Relaxed structures from a DFT study of Sn on P's site in GaP (F-43m)

They can include metastable forms and reference structures, such as a clean host or a free molecule. Learned potentials proposed many of the starting structures, and made any amorphous part.

A periodic cell (Ga128P127Sn, net moment 1 μB), relaxed in DD-r2SCAN (10.7% exact exchange):
256
Lattice="-10.8878 10.8878 10.8878 10.8878 -10.8878 10.8878 10.8878 10.8878 -10.8878" pbc="T T T"
P 12.242 9.52 -9.521
P 9.517 12.24 -9.518
Ga 10.885 8.16 -8.162
P 12.251 6.803 -6.803
P 9.525 9.525 -6.803
P 6.801 12.25 -6.802
Ga 10.89 5.444 -5.445
Ga 8.167 8.164 -5.442
Ga 13.61 8.158 -5.436
Ga 5.444 10.891 -5.442
Ga 10.885 10.884 -5.438
Ga 8.149 13.61 -5.427
Ga 5.441 16.332 -5.443
P 12.247 4.083 -4.082
P 9.529 6.805 -4.083
P 14.971 6.8 -4.078
P 6.808 9.532 -4.084
P 4.081 12.25 -4.082
P 6.794 14.973 -4.072
Ga 16.331 2.726 -2.717
Ga 8.168 5.443 -2.721
Ga 13.607 5.442 -2.719
Ga 5.459 8.179 -2.706
Ga 10.89 8.167 -2.722
Ga 2.723 10.89 -2.721
Ga 8.169 10.892 -2.72
Ga 5.44 13.61 -2.717
Ga 2.724 16.334 -2.719
P 12.246 1.361 -1.36
P 17.691 1.36 -1.36
P 9.528 4.084 -1.362
P 14.969 4.082 -1.36
P 12.247 6.804 -1.361
P 6.865 6.864 -1.353
P 4.085 9.533 -1.358
P 9.554 9.554 -1.364
P 1.361 12.249 -1.362
P 6.805 12.25 -1.36
P 4.083 14.972 -1.36
P 1.361 17.694 -1.361
Sn 4.115 4.05 -1.327
P 1.335 6.83 -1.337
Ga 5.434 0.012 -0.009
Ga 10.884 0.002 0.001
Ga 16.33 -0.001 0
Ga 8.154 2.732 -0.009
Ga 13.607 2.723 0
Ga 19.05 2.715 0.007
Ga -0.013 5.428 0.016
Ga 10.886 5.446 0.002
Ga 16.331 5.439 -0.004
Ga 2.737 8.179 0.016
Ga 8.208 8.208 0.005
Ga 0.001 10.891 0.001
Ga 5.45 10.891 0.007
Ga 2.727 13.61 -0.004
Ga 0 16.332 -0.002
Ga 2.571 2.639 0.083
Ga 5.526 5.595 0.083
P 6.799 -1.353 1.356
P 12.247 -1.36 1.361
P 4.063 1.34 1.382
P 9.519 1.366 1.356
P 14.97 1.364 1.358
P 1.302 4.075 1.422
P 6.825 4.102 1.382
P 12.246 4.082 1.361
P 17.691 4.082 1.362
P -1.367 6.806 1.364
P 9.533 6.811 1.367
P 14.968 6.795 1.351
P 4.09 6.864 1.422
P 1.359 9.532 1.364
P 6.813 9.536 1.37
P -1.359 12.25 1.357
P 4.083 12.25 1.362
P 1.371 14.973 1.351
P 6.801 14.971 1.358
Ga 5.444 -2.719 2.72
Ga 10.885 -2.72 2.72
Ga 2.718 -0.02 2.742
Ga 8.161 0.004 2.718
Ga 13.607 0.007 2.715
Ga 19.045 -0.005 2.727
Ga 5.434 2.731 2.711
Ga 10.884 2.722 2.72
Ga 16.33 2.722 2.723
Ga -2.727 5.442 2.726
Ga 2.722 5.443 2.725
Ga 8.185 5.448 2.742
Ga 13.608 5.441 2.721
Ga 0.001 8.164 2.724
Ga 10.893 8.168 2.726
Ga 2.723 10.892 2.726
Ga 8.17 10.896 2.727
Ga 0.017 13.61 2.706
Ga 5.443 13.611 2.723
Ga -2.719 16.33 2.718
Ga 2.724 16.333 2.721
Ga -0.043 2.717 2.765
Ga 5.448 8.208 2.765
P 6.804 -4.082 4.082
P 12.249 -4.084 4.083
P 4.084 -1.374 4.096
P 9.524 -1.359 4.081
P 14.975 -1.349 4.071
P 1.354 1.356 4.091
P 6.799 1.366 4.076
P 12.247 1.361 4.082
P -1.389 4.086 4.111
P 4.081 4.084 4.085
P 9.539 4.081 4.096
P 14.969 4.083 4.084
P 1.36 6.805 4.086
P 6.81 6.811 4.091
P 12.25 6.802 4.085
P -1.36 9.525 4.082
P 9.528 9.528 4.085
P 4.079 9.554 4.111
P -4.075 12.24 4.074
P 1.362 12.251 4.082
P 6.803 12.253 4.086
P -1.334 14.974 4.056
P 4.083 14.972 4.084
Ga 5.443 -5.443 5.444
Ga 8.163 -2.72 5.442
Ga 13.609 -2.699 5.422
Ga 5.444 0.002 5.441
Ga 10.885 0.002 5.442
Ga 2.719 2.72 5.443
Ga 8.163 2.721 5.441
Ga 13.609 2.722 5.444
Ga -0.002 5.444 5.447
Ga 5.445 5.446 5.443
Ga -2.719 8.16 5.442
Ga 2.721 8.167 5.447
Ga 8.169 8.168 5.45
Ga 13.609 8.163 5.443
Ga 0.005 10.885 5.442
Ga -2.68 13.605 5.402
Ga 2.721 13.612 5.445
Ga 8.162 13.609 5.446
Ga -5.429 16.317 5.431
Ga 10.895 5.443 5.452
Ga 5.443 10.904 5.461
P -4.023 14.963 6.746
P 6.804 -6.804 6.806
P 9.526 -4.084 6.806
P 14.994 -4.057 6.779
P 1.363 -1.362 6.807
P 6.804 -1.36 6.804
P 12.249 -1.361 6.806
P -1.363 1.363 6.807
P 4.083 1.361 6.803
P 9.525 1.361 6.804
P 1.361 4.083 6.804
P 6.804 4.082 6.803
P 12.253 4.082 6.81
P -6.805 6.806 6.806
P -1.36 6.803 6.808
P 4.082 6.804 6.804
P 9.528 6.802 6.807
P -4.078 9.52 6.799
P 1.362 9.526 6.808
P 6.802 9.528 6.807
P 12.248 9.524 6.805
P -1.354 12.244 6.799
P 9.521 12.246 6.803
P 4.08 12.259 6.815
Ga 13.465 -5.299 8.021
Ga -5.363 13.528 8.015
Ga 10.875 -8.182 8.182
Ga 8.163 -5.445 8.167
Ga 5.443 -2.722 8.166
Ga 10.865 -2.7 8.165
Ga 2.724 0.001 8.165
Ga 8.159 0.007 8.164
Ga 0 2.724 8.166
Ga 5.443 2.723 8.163
Ga 10.887 2.722 8.166
Ga -2.723 5.445 8.169
Ga 2.724 5.442 8.164
Ga 8.164 5.441 8.165
Ga -5.443 8.167 8.164
Ga 0.007 8.159 8.167
Ga 5.441 8.165 8.166
Ga 10.886 8.163 8.166
Ga -8.166 10.885 8.167
Ga -2.703 10.868 8.162
Ga 2.72 10.889 8.169
Ga 8.161 10.884 8.168
Ga -0.002 13.608 8.164
P 9.52 -6.808 9.53
P 6.804 -4.084 9.526
P 4.083 -1.361 9.526
P 9.515 -1.349 9.532
P 1.371 1.371 9.524
P 6.801 1.364 9.527
P -1.361 4.084 9.527
P 4.083 4.082 9.525
P 9.527 4.083 9.526
P -4.084 6.807 9.528
P 1.365 6.8 9.528
P 6.794 6.795 9.524
P -6.807 9.525 9.526
P -1.349 9.514 9.529
P 4.081 9.527 9.527
P 9.499 9.499 9.524
P -4.063 12.229 9.508
Ga 2.721 -2.723 10.886
Ga 8.162 -2.724 10.888
Ga 0.017 0.017 10.888
Ga 5.443 -0.001 10.887
Ga -2.722 2.723 10.888
Ga 2.727 2.726 10.888
Ga 8.166 2.722 10.887
Ga -5.445 5.447 10.887
Ga -0.001 5.444 10.888
Ga 5.44 5.439 10.888
Ga 8.149 8.149 10.888
Ga -8.168 8.167 10.89
Ga -2.725 8.169 10.888
Ga 2.721 8.166 10.888
Ga 10.845 10.845 10.893
P 1.362 -1.36 12.246
P 6.803 -1.364 12.245
P -1.359 1.365 12.248
P 4.083 1.36 12.248
P 1.361 4.084 12.248
P 6.805 4.082 12.248
P -6.804 6.807 12.249
P -1.363 6.806 12.249
P 4.081 6.804 12.248
P 9.525 6.803 12.246
P 6.801 9.524 12.248
Ga 5.443 -2.739 13.593
Ga 2.723 -0.004 13.606
Ga 8.17 -0.005 13.602
Ga 0.001 2.722 13.607
Ga 5.45 2.715 13.607
Ga -2.729 5.446 13.603
Ga 2.723 5.443 13.607
Ga 5.444 8.164 13.606
P 4.079 -1.389 14.943
P 6.802 -4.085 14.97
P 1.359 1.358 14.966
P -1.373 4.078 14.959
P 4.085 4.08 14.964
P 6.808 6.807 14.966
Ga 0.001 -0.002 16.333
Ga 5.448 -0.043 16.29
Ga 2.737 2.706 16.319
Ga -0.023 5.445 16.31
P 4.09 1.3 17.634
P 1.335 4.059 17.667
P 1.302 1.3 20.423

A periodic cell (Ga128P127Sn, charge -1), relaxed in DD-r2SCAN (10.7% exact exchange):
256
Lattice="-10.8878 10.8878 10.8878 10.8878 -10.8878 10.8878 10.8878 10.8878 -10.8878" pbc="T T T"
Ga 8.176 10.886 -8.168
Ga 10.804 8.083 -8.082
P 6.8 6.799 -6.799
P 12.236 6.761 -6.761
P 9.482 9.514 -6.761
P 6.805 12.248 -6.806
Ga 10.892 5.414 -5.414
Ga 8.135 8.17 -5.413
Ga 5.444 10.889 -5.444
P 6.803 4.081 -4.081
P 12.25 4.059 -4.059
P 4.08 6.806 -4.081
P 9.521 6.799 -4.078
P 6.781 9.529 -4.059
Ga 5.442 2.72 -2.72
Ga 10.888 2.708 -2.708
Ga 16.328 2.723 -2.723
Ga 2.723 5.443 -2.722
Ga 8.164 5.442 -2.718
Ga 13.61 5.444 -2.722
Ga 5.43 8.167 -2.708
Ga 10.886 8.165 -2.728
Ga 2.72 10.889 -2.721
Ga 8.165 10.889 -2.722
Ga 5.445 13.607 -2.723
P 6.804 1.36 -1.359
P 12.25 1.352 -1.351
P 17.688 1.367 -1.366
P 4.081 4.082 -1.36
P 9.528 4.081 -1.359
P 14.968 4.085 -1.359
P 1.36 6.802 -1.36
P 6.802 6.806 -1.359
P 12.248 6.806 -1.363
P 4.073 9.529 -1.352
P 9.528 9.526 -1.363
P 6.807 12.247 -1.36
P 1.361 12.251 -1.36
P 4.088 14.966 -1.366
Ga 5.433 -0.002 0.002
Ga 10.884 -0.004 0.004
Ga 16.338 0.001 -0.001
Ga 2.719 2.712 0.002
Ga 8.165 2.722 -0.001
Ga 13.611 2.721 0.002
Ga 5.444 5.443 -0.001
Ga 10.889 5.445 -0.002
Ga 2.718 8.163 0.004
Ga 8.167 8.168 -0.002
Ga 0.003 10.89 0.004
Ga 5.443 10.889 0.002
Ga 2.723 13.616 -0.001
Ga 0.002 16.342 0.003
Sn 1.361 -1.361 1.361
P 6.802 -1.361 1.361
P 12.248 -1.361 1.361
P 17.694 -1.361 1.361
P 4.126 1.405 1.374
P 9.524 1.36 1.362
P 14.972 1.36 1.361
P 1.36 4.081 1.361
P 6.828 4.107 1.359
P 12.248 4.083 1.361
P -1.361 6.802 1.361
P 4.082 6.802 1.361
P 9.536 6.814 1.359
P 1.36 9.526 1.361
P 6.805 9.527 1.361
P -1.361 12.251 1.362
P 4.081 12.251 1.361
P 1.361 14.973 1.361
Ga 5.433 -2.72 2.72
Ga 10.884 -2.718 2.718
Ga 16.337 -2.723 2.724
Ga 8.159 0.001 2.723
Ga 13.612 -0.004 2.719
Ga 0.001 2.712 2.72
Ga 10.886 2.721 2.72
Ga 16.332 2.722 2.723
Ga 5.473 2.752 2.718
Ga -2.723 5.443 2.723
Ga 2.723 5.438 2.723
Ga 13.607 5.445 2.724
Ga 8.179 5.457 2.721
Ga 0.003 8.163 2.718
Ga 5.443 8.164 2.72
Ga 10.891 8.17 2.725
Ga -2.722 10.889 2.72
Ga 2.718 10.89 2.718
Ga 8.166 10.886 2.724
Ga -0.002 13.616 2.724
Ga 5.443 13.61 2.723
Ga 2.719 16.342 2.72
Ga 2.804 0.083 2.806
P 6.804 -4.082 4.082
P 12.25 -4.074 4.074
P 9.524 -1.361 4.082
P 14.972 -1.361 4.082
P 4.126 -1.348 4.127
P 1.373 1.405 4.127
P 6.809 1.366 4.089
P 12.246 1.352 4.074
P -1.36 4.082 4.082
P 4.088 4.087 4.089
P 9.528 4.085 4.082
P 14.969 4.081 4.081
P -4.081 6.806 4.081
P 1.361 6.802 4.082
P 6.807 6.807 4.082
P 12.249 6.806 4.085
P -1.352 9.529 4.074
P 4.073 9.525 4.074
P 9.527 9.527 4.085
P 6.802 12.247 4.081
P 1.36 12.251 4.082
P -1.367 14.966 4.089
P 4.081 14.971 4.082
Ga 5.442 -5.442 5.442
Ga 10.888 -5.431 5.431
Ga 16.328 -5.445 5.445
Ga 2.719 -2.72 5.434
Ga 8.165 -2.723 5.445
Ga 13.611 -2.72 5.443
Ga 0.002 -0.002 5.434
Ga 10.886 -0.002 5.443
Ga -2.721 2.72 5.442
Ga 8.169 2.723 5.445
Ga 13.608 2.708 5.431
Ga -0.002 5.443 5.444
Ga 5.445 5.447 5.445
Ga 10.886 5.444 5.445
Ga -2.709 8.167 5.43
Ga 2.719 8.164 5.443
Ga 8.165 8.165 5.445
Ga -5.445 10.889 5.445
Ga 0.001 10.889 5.443
Ga 5.43 10.887 5.431
Ga -2.724 13.606 5.446
Ga 2.723 13.61 5.444
Ga 5.473 -0.005 5.474
Ga 2.717 2.752 5.474
P 6.803 -6.803 6.803
P 12.251 -6.781 6.781
P 4.081 -4.082 6.805
P 9.528 -4.081 6.803
P 1.36 -1.361 6.803
P 6.828 -1.363 6.829
P 12.248 -1.361 6.805
P -1.36 1.36 6.804
P 4.088 1.366 6.81
P 9.528 1.359 6.807
P 14.969 1.359 6.803
P -4.082 4.081 6.803
P 1.358 4.107 6.829
P 6.806 4.085 6.807
P 12.246 4.059 6.782
P -6.8 6.799 6.801
P -1.36 6.806 6.803
P 4.081 6.807 6.807
P 9.528 6.806 6.806
P -4.06 9.529 6.781
P 1.36 9.527 6.805
P 6.781 9.525 6.781
P -6.807 12.247 6.806
P -1.36 12.247 6.807
P 4.08 12.247 6.803
Ga 10.892 -8.136 8.136
Ga 13.605 5.414 8.136
Ga -5.415 8.17 8.136
Ga 8.135 10.883 8.136
Ga 8.164 -5.441 8.165
Ga 5.443 -2.723 8.166
Ga 10.889 -2.724 8.167
Ga 2.723 0.001 8.16
Ga 8.179 -0.001 8.18
Ga -0.002 2.722 8.165
Ga 5.445 2.723 8.169
Ga 10.886 2.722 8.166
Ga -2.72 5.443 8.165
Ga 8.167 5.445 8.168
Ga 2.72 5.458 8.18
Ga -0.002 8.168 8.167
Ga 5.444 8.165 8.166
Ga 10.89 8.168 8.177
Ga -8.169 10.886 8.177
Ga -2.723 10.889 8.166
Ga 2.723 10.886 8.167
P 12.235 -9.483 9.483
P 9.521 -6.801 9.521
P 6.802 -4.081 9.528
P 4.081 -1.361 9.525
P 9.535 -1.363 9.536
P 1.361 1.36 9.525
P 6.806 1.359 9.529
P -1.36 4.081 9.528
P 4.081 4.085 9.529
P 9.528 4.083 9.529
P -4.079 6.799 9.521
P 1.358 6.814 9.537
P 6.805 6.806 9.528
P 12.261 6.761 9.483
P -6.761 9.514 9.483
P -1.364 9.526 9.528
P 4.085 9.527 9.528
P 9.482 9.54 9.483
Ga 10.804 -10.805 10.805
Ga -8.083 8.082 10.805
Ga 8.135 -8.136 10.892
Ga 10.886 -5.45 10.887
Ga 5.43 -5.43 10.889
Ga 2.717 -2.718 10.885
Ga 8.166 -2.724 10.89
Ga 0.003 -0.004 10.885
Ga 5.442 -0.002 10.887
Ga -2.709 2.708 10.889
Ga 2.719 2.721 10.886
Ga 8.165 2.722 10.887
Ga -5.414 5.414 10.893
Ga -0.002 5.445 10.89
Ga 5.444 5.444 10.887
Ga -2.729 8.165 10.887
Ga 2.724 8.17 10.892
Ga 8.176 8.168 10.89
P 9.482 -9.483 12.236
P 1.36 -1.361 12.249
P 6.804 -1.361 12.249
P 4.073 1.352 12.247
P 1.36 4.083 12.249
P 6.781 4.059 12.247
P -6.761 6.761 12.236
P -1.364 6.806 12.249
P 4.085 6.806 12.25
P 6.78 -6.781 12.251
P 4.073 -4.074 12.251
P -1.352 1.352 12.251
P -4.06 4.059 12.251
P 9.483 6.761 12.262
Ga 5.442 -2.72 13.611
Ga 2.718 -0.004 13.613
Ga 0.001 2.721 13.612
Ga 5.43 2.708 13.609
Ga -2.723 5.444 13.611
Ga 2.723 5.445 13.608
Ga 8.135 5.414 13.606
P 4.081 -1.362 14.973
P 1.36 1.36 14.973
P 6.802 1.359 14.97
P -1.36 4.085 14.969
P 4.08 4.081 14.97
Ga 5.445 -5.445 16.329
Ga 2.723 -2.723 16.338
Ga -0.002 0.001 16.338
Ga -2.724 2.723 16.329
Ga 2.722 2.722 16.333
P 1.36 -1.361 17.695
P -1.367 1.366 17.689

A periodic cell (Ga128P127Sn, charge +1, net moment 2 μB), relaxed in r2SCAN:
256
Lattice="-10.9039 10.9039 10.9039 10.9039 -10.9039 10.9039 10.9039 10.9039 -10.9039" pbc="T T T"
Sn 12.242 9.517 -9.516
Ga 8.168 10.885 -8.17
Ga 10.782 8.059 -8.061
P 12.247 6.761 -6.76
P 9.484 9.522 -6.759
P 6.813 12.265 -6.814
Ga 16.351 5.453 -5.453
Ga 8.178 13.626 -5.453
Ga 10.89 5.409 -5.409
Ga 8.133 8.166 -5.408
Ga 13.61 8.171 -5.444
Ga 5.448 10.902 -5.449
Ga 10.895 10.885 -5.444
P 6.812 4.087 -4.087
P 12.268 4.064 -4.063
P 9.53 6.805 -4.076
P 14.99 6.815 -4.089
P 6.788 9.543 -4.063
P 12.263 9.538 -4.081
P 9.539 12.265 -4.089
Ga 5.452 2.727 -2.727
Ga 10.902 2.71 -2.71
Ga 16.349 2.73 -2.729
Ga 8.171 5.446 -2.715
Ga 13.626 5.45 -2.723
Ga 5.435 8.177 -2.709
Ga 10.896 8.171 -2.721
Ga 2.723 10.903 -2.724
Ga 8.174 10.902 -2.723
Ga 5.455 13.624 -2.729
P 6.825 1.369 -1.369
P 12.268 1.354 -1.353
P 17.713 1.363 -1.363
P 4.094 4.1 -1.368
P 9.543 4.087 -1.359
P 14.991 4.089 -1.361
P 1.36 6.818 -1.362
P 6.812 6.818 -1.359
P 12.266 6.814 -1.362
P 4.078 9.543 -1.353
P 9.539 9.541 -1.362
P 1.361 12.266 -1.362
P 6.814 12.266 -1.361
P 4.088 14.988 -1.363
Ga 5.48 0.004 -0.003
Ga 10.904 -0.004 0.005
Ga 16.35 -0.001 0.002
Ga 8.186 2.729 0.002
Ga 13.628 2.725 0.002
Ga 2.729 2.755 -0.003
Ga 5.453 5.461 0.002
Ga 10.905 5.452 0.001
Ga 2.72 8.179 0.005
Ga 8.176 8.18 0.001
Ga 13.627 8.178 -0.001
Ga -0.001 10.905 0.002
Ga 5.45 10.903 0.002
Ga 10.903 10.902 -0.001
Ga 2.724 13.625 0.002
Ga -0.009 16.348 0.019
P 4.148 1.423 1.346
P 6.825 -1.362 1.363
P 12.267 -1.364 1.364
P 17.71 -1.366 1.367
P 9.543 1.363 1.365
P 14.991 1.363 1.364
P 20.42 1.384 1.373
P 1.363 4.1 1.363
P 6.839 4.114 1.358
P 12.266 4.089 1.364
P -1.365 6.817 1.363
P 4.088 6.818 1.365
P 9.547 6.823 1.361
P 1.361 9.542 1.364
P 6.813 9.542 1.364
P 12.265 9.54 1.362
P -1.365 12.266 1.363
P 4.087 12.266 1.364
P 1.359 14.985 1.367
P 4.109 17.696 1.372
Ga 5.467 -2.721 2.722
Ga 10.904 -2.723 2.724
Ga 16.35 -2.733 2.734
Ga 8.185 0.003 2.73
Ga 13.63 -0.002 2.726
Ga 0.003 2.742 2.722
Ga 10.905 2.727 2.726
Ga 16.353 2.723 2.727
Ga 5.497 2.772 2.735
Ga -2.726 5.455 2.725
Ga 2.728 5.46 2.73
Ga 8.193 5.468 2.729
Ga 13.629 5.451 2.724
Ga 0.002 8.179 2.724
Ga 5.452 8.181 2.726
Ga 10.906 8.181 2.725
Ga 2.723 10.905 2.726
Ga 8.176 10.904 2.724
Ga -0.008 13.625 2.734
Ga 5.447 13.628 2.727
Ga 2.706 16.348 2.734
Ga 2.887 0.162 2.827
P 6.816 -4.09 4.091
P 12.268 -4.082 4.082
P 17.705 -4.099 4.099
P 4.109 -1.371 4.112
P 9.542 -1.363 4.09
P 14.991 -1.363 4.09
P 1.354 1.384 4.112
P 6.82 1.367 4.092
P 12.265 1.36 4.087
P -1.365 4.091 4.09
P 4.092 4.095 4.091
P 9.542 4.091 4.089
P 14.991 4.087 4.088
P -4.089 6.816 4.087
P 1.362 6.817 4.09
P 6.815 6.817 4.089
P 12.266 6.814 4.087
P -1.357 9.543 4.082
P 4.085 9.54 4.087
P 9.539 9.541 4.087
P 1.362 12.266 4.09
P 6.812 12.266 4.088
P -1.374 14.98 4.099
P 4.086 14.993 4.09
Ga 10.9 -5.437 5.437
Ga 13.632 2.719 5.446
Ga 10.904 5.453 5.45
Ga -2.712 8.175 5.437
Ga 8.178 8.179 5.449
Ga 5.444 10.907 5.446
Ga 16.344 -5.458 5.458
Ga 8.18 -2.724 5.452
Ga 13.628 -2.724 5.453
Ga 5.475 0.01 5.476
Ga 10.905 0 5.454
Ga 8.185 2.731 5.458
Ga 2.735 2.75 5.476
Ga 0 5.455 5.451
Ga 5.456 5.46 5.458
Ga 2.725 8.18 5.454
Ga 0.001 10.903 5.453
Ga -2.733 13.619 5.458
Ga 2.722 13.627 5.455
P 6.812 -6.814 6.814
P 12.272 -6.791 6.791
P 9.541 -4.087 6.814
P 14.988 -4.085 6.817
P 6.824 -1.368 6.826
P 12.266 -1.362 6.816
P 4.088 1.363 6.82
P 9.542 1.362 6.817
P 14.99 1.363 6.816
P -4.089 4.087 6.814
P 1.357 4.099 6.826
P 6.815 4.09 6.817
P 12.261 4.079 6.806
P -1.362 6.816 6.814
P 4.087 6.817 6.817
P 9.539 6.814 6.814
P -4.065 9.547 6.791
P 1.363 9.541 6.816
P 6.803 9.536 6.805
P -1.361 12.264 6.817
P 4.087 12.265 6.816
Ga 10.894 -8.133 8.133
Ga -5.407 8.169 8.133
Ga 8.171 -5.444 8.174
Ga 13.627 -5.443 8.176
Ga 5.447 -2.726 8.18
Ga 10.903 -2.723 8.178
Ga 2.724 -0.001 8.183
Ga 8.183 0.003 8.185
Ga -0.001 2.722 8.18
Ga 5.455 2.73 8.184
Ga 10.902 2.724 8.182
Ga -2.719 5.446 8.173
Ga 13.639 5.428 8.154
Ga 2.728 5.458 8.185
Ga 8.178 5.453 8.182
Ga 0.002 8.178 8.178
Ga 5.449 8.178 8.182
Ga 10.907 8.182 8.162
Ga -2.718 10.902 8.176
Ga 2.724 10.902 8.179
Ga 8.152 10.914 8.154
P 12.284 -9.483 9.484
P 9.538 -6.809 9.538
P 6.812 -4.087 9.542
P 4.087 -1.364 9.542
P 9.542 -1.364 9.544
P 1.361 1.362 9.542
P 6.813 1.361 9.542
P -1.362 4.087 9.542
P 4.086 4.089 9.542
P 9.539 4.089 9.543
P -4.084 6.813 9.538
P 1.361 6.817 9.544
P 6.813 6.814 9.543
P 12.257 6.792 9.521
P -1.361 9.54 9.541
P 4.087 9.54 9.542
P 9.516 9.532 9.521
P -6.757 9.559 9.483
Ga 10.798 -10.742 10.743
Ga -8.017 8.075 10.743
Ga 8.152 -8.153 10.894
Ga 5.444 -5.445 10.901
Ga 10.899 -5.443 10.901
Ga 8.175 -2.724 10.904
Ga 5.45 -0.002 10.905
Ga -2.721 2.719 10.901
Ga 2.723 2.725 10.905
Ga 8.174 2.723 10.907
Ga -5.428 5.428 10.894
Ga 5.448 5.449 10.907
Ga 0.001 5.451 10.904
Ga -2.718 8.175 10.901
Ga 2.726 8.178 10.906
Ga 8.168 8.17 10.923
P 6.803 -6.805 12.272
P 4.085 -4.087 12.268
P 6.813 -1.363 12.267
P -1.362 1.36 12.268
P 4.078 1.353 12.265
P -4.08 4.078 12.272
P 1.362 4.088 12.267
P 6.787 4.063 12.265
P -1.362 6.814 12.267
P 4.087 6.814 12.267
P 9.483 6.759 12.286
Ga 5.451 -2.726 13.628
Ga 2.72 -0.005 13.629
Ga 8.176 -0.001 13.628
Ga -0.001 2.727 13.628
Ga 5.434 2.71 13.631
Ga 8.133 5.408 13.643
Ga -2.724 5.453 13.629
Ga 2.724 5.451 13.628
P 4.088 -1.364 14.99
P 1.36 1.363 14.99
P 6.812 1.36 14.99
P -1.363 4.09 14.991
P 4.084 4.087 14.99
Ga 5.456 -5.457 16.349
Ga 2.728 -2.729 16.348
Ga -0.004 0.003 16.348
Ga 5.453 -0.001 16.348
Ga -2.733 2.731 16.349
Ga 2.723 2.728 16.348
P 4.091 -4.091 17.713
P 1.363 -1.362 17.709
P -1.366 1.366 17.713
P 4.094 1.369 17.708
Ga 2.729 0.004 19.054
